compound & symmetry & system & theory & remark & result & observed \\
\hline
SnPd$_2$Ti$_2$(10-11) surface & R-3m, rhombohedral & slab thickness = 7.4 Å & HSE06 & doubtful: it includes the strain energy of another functional's geometry & surface energy 1.68 J/m² & - \\
Al$_4$CuCo$_3$ & P2/m, monoclinic & - & PBEsol+SOC & - & density of states within about 0.2 eV of the Fermi level 0.550 states/eV per atom & - \\
MoLa$_2$O$_6$ & I4$_1$/acd, tetragonal & point defect P$_\text{O}$ (4-fold site), 1 of 24 replaced & LDA & doubtful: it includes the strain energy of another functional's geometry & substitution energy 8.01 eV & - \\
ordered Hf$_{0.4}$Zr$_{0.2}$Ti$_{0.4}$S$_2$ & C2/m, monoclinic & 2D form, 2 monolayers & r²SCAN+D3(BJ) & - & cleavage energy 0.38 J/m² & - \\
Ti$_2$HfO & - & slab model of the (100) surface, ~9 Å thick, indexed on the ordered crystal's axes, outermost Ti replaced by Mo & r2SCAN & - & density of states within about 0.2 eV of the Fermi level 0.640 states/eV per atom & - \\
SnCu$_7$ & Fm-3m, cubic & point defect Cu$_\text{Sn}^{×}$, 32-atom simulation cell & r2SCAN & - & density of states within about 0.4 eV of the Fermi level 0.281 states/eV per atom & - \\
FeCuSb & - & slab model of the (11-20) surface, around 8 angstroms thick, outermost copper swapped out for palladium & PBEsol & - & work function 4.55 eV & - \\
Sb$_2$S$_3$ & P-1, triclinic & 2D form, 2 monolayers & HSE12s & - & computed band gap 2.90 eV & bulk Sb2S3 (stibnite, Pnma): band gap = 1.72 eV \\
AlPd$_2$Y$_3$(110) surface & P4/mmm, tetragonal & slab thickness = 4.9 Å & MS-B86bl & - & work function 2.87 eV & - \\
Cu$_2$Pd$_5$Ti & I4/mmm, tetragonal & - & PBEsol & - & density of states within about 0.2 eV of the Fermi level 0.307 states/eV per atom; shear modulus (Hill average) 76.39 GPa; Young's modulus (Hill average) 202.8 GPa; elastic constant C11 281.4 GPa; elastic constant C12 135.9 GPa; elastic constant C13 173.2 GPa & - \\
InAuSc(10-10) surface & P-62m, hexagonal & slab thickness = 11.0 Å & r2SCAN & - & computed band gap 0.00 eV & - \\
Fr2AsP2 & Fmmm & neutral P vacancy, 30-atom cell & PBEsol & - & net spin moment of the cell 1 μB; largest spin moment on one atom 0.205 μB & - \\
MgZnGa & C2/m & (001) surface, 14.8 Å film & r2SCAN & - & work function 3.77 eV & - \\
Nb$_2$Se$_3$ & P3m1, trigonal & 2D form, layer count 1 & rVV10 & - & density of states within about 0.2 eV of the Fermi level 0.502 states/eV per atom & - \\
AlRhCa$_2$(11-20) surface & R3m, rhombohedral & slab thickness = 6.3 Å & r2SCAN & - & computed band gap 0.00 eV & - \\
AlRh$_4$(110) surface & I4/m, tetragonal & slab thickness = 8.4 Å & HISS & - & computed band gap 0.00 eV & - \\
Ni$_4$Pd$_4$Rh & I4/mmm, tetragonal & - & HSE06 & doubtful: it includes the strain energy of another functional's geometry & energy of formation -0.14 eV per atom & - \\
ordered Ta$_{0.5}$Nb$_{0.5}$C & R3m, rhombohedral & point defect S$_\text{C}$ (site 5 of 8), 4.17% S-doped & vdW-DF3-opt2 & - & density of states within about 0.4 eV of the Fermi level 0.348 states/eV per atom & - \\
Fe$_2$LaKO$_6$ & P4/mmm, tetragonal & point defect V$_\text{O}^{×}$ (site 2 of 3), 40-atom supercell, elemental reference states & PBEsol & doubtful & defect formation energy 1.95 eV & - \\
Sr2Mg2Sb3 & P-1 & neutral Sr vacancy (11-fold site), 28-atom cell, from the pure elements & r²SCAN+rVV10 & doubtful: it includes the strain energy of another functional's geometry & defect formation energy 4.47 eV & - \\
Al$_9$Cu$_2$Pt$_4$ & P-1, triclinic & point defect Ag$_\text{Cu}$, 1 of 4 replaced & TM & - & density of states within about 0.4 eV of the Fermi level 0.217 states/eV per atom & - \\
Nb$_2$Si$_3$C$_5$ & P3m1, trigonal & - & r²SCAN+D3(BJ)-ATM+SOC & - & energy of formation -0.04 eV per atom & - \\
V$_{2}$MoCr & #123 & - & PBEsol & - & density of states within about 0.2 eV of the Fermi level 0.783 states/eV per atom; mean Fermi velocity 5.081 10⁵ m/s & - \\
NiAs-type ScTe & P6$_3$/mmc, hexagonal & - & HSE06 & - & density of states within about 0.4 eV of the Fermi level 0.539 states/eV per atom & - \\
CuNiMo(11-20) surface & P-6m2, hexagonal & slab thickness = 10.2 Å & EAM (force field) & - & surface energy 1.63 J/m² & - \\
BiAu$_3$Sr$_2$ & Fmmm, orthorhombic & point defect V$_\text{Sr}^{×}$ (13-fold site), 36-atom simulation cell & optB88-vdW & - & density of states within about 0.4 eV of the Fermi level 0.293 states/eV per atom & - \\
ordered AgAlS$_{0.5}$Te$_{1.5}$ & C2, monoclinic & - & LDA & - & hole mass (harmonic mean over directions) 0.313 m_e & - \\
lithium niobite (NbLiO$_2$) & - & point defect Pb$_\text{Nb}$, 1 of 8 replaced & AM05 & doubtful: it includes the strain energy of another functional's geometry & substitution energy 7.51 eV & - \\
orthorhombic SiS$_2$ & Ibam, orthorhombic & - & r²SCANh & - & computed widest gap near the Fermi level 3.807 eV; computed gap between filled and empty levels 3.807 eV & - \\
Nb$_2$Cu$_3$O$_8$ & P-1, triclinic & point defect Ce$_\text{Nb}$, 1 of 4 replaced & r2SCAN & not the ground state & density of states within about 0.4 eV of the Fermi level 0.112 states/eV per atom; spin polarisation near the Fermi level -9.76 %; net spin moment of the cell 5 μB; largest spin moment on one atom 0.669 μB & - \\
PdNb$_2$ & Fmmm, orthorhombic & point defect Mo$_\text{Nb}$, 1 of 18 replaced & HSE06 & - & density of states within about 0.4 eV of the Fermi level 0.546 states/eV per atom & - \\
ordered In$_{0.375}$Ga$_{0.5}$Al$_{0.125}$As & Amm2, orthorhombic & point defect Al$_\text{In}^{×}$ (site 3 of 3), 32-atom supercell, elemental reference states & PBEsol & - & defect formation energy -0.40 eV & - \\